The initial uptake of bis(tert-butylimido)bis(dimethylamido)molybdenum after the inhibitor butanal (100 Pa; a layer with a one-molecule gap in each cell wherever it stays) on bare Mo(110) against amorphous Si3N4 having 4.3 NH2 and 4.3 NH sites per nm² (gas-phase precursor at a pressure of 10 Pa) was studied in transition-state theory on r2SCAN+rVV10 (no better than guessing on published processes) (remark: this method missed its lab check on sticking probabilities; first steps on ideal surfaces, not a film's selectivity; one patch of a glass that a learned potential made; the slab has a lower form; this approach missed its lab check on selectivity; uptake on Mo(110) may be too low), where its log10 of the uptake rate on Mo(110) over that on Si3N4 (150 °C) equals -60.9, its log10 of the uptake rate on Mo(110) over that on Si3N4 (250 °C) equals -49.7 and its log10 of the uptake rate on Mo(110) over that on Si3N4 (350 °C) equals -42.0.